Simulation summary

OH- and H-passivated Ge(100)-2×1 (one of each per dimer, OH lining one side of the row and H the other), surface Ge atom (bonded to O and Ge, and to 2 O of the adsorbate; 1.2 Å below the adsorbate-free surface's top heavy atom) beside reacted O3 (split into O (on Ge) and O2 (on Ge)), adsorbate coverage of 0.78 per nm² by r2SCAN ΔSCF on r2SCAN+rVV10 geometries (remark: a 3p hole stands in for the 3d one; other products may be lower) => EB(Ge 3d5/2) (adsorbate-free surface E_vac = 0, calibrated to one experimental line) 35.25 eV, Ge 3d5/2 core-level shift with respect to the substrate line 1.41 eV, initial-state contribution to the Ge 3d5/2 core-level shift relative to the substrate peak 0.56 eV, relaxation contribution to the Ge 3d5/2 chemical shift with respect to the substrate peak 0.85 eV
adsorbate-free (100) surface of Si0.5Ge0.5 with p(2×2)-ordered tilted dimers, surface Ge atom (bonded to 3 Si, and to Si of the adsorbate; 0.4 Å below the adsorbate-free surface's top heavy atom) beside reacted SiH2Cl2 (split into ClH2Si (on Ge) and Cl (on Si)), adsorbate coverage of 0.82 per nm² by r2SCAN ΔSCF on r2SCAN+rVV10 geometries (remark: its lab check passed, but had no case like this; one random arrangement of the alloy; a 3p hole stands in for the 3d one; other products may be lower) => EB(Ge 3d5/2) (adsorbate-free surface E_vac = 0, calibrated to one experimental line) 34.05 eV, Ge 3d5/2 core-level shift with respect to the substrate line 0.14 eV, initial-state contribution to the Ge 3d5/2 core-level shift relative to the substrate peak 0.02 eV, relaxation contribution to the Ge 3d5/2 chemical shift with respect to the substrate peak 0.12 eV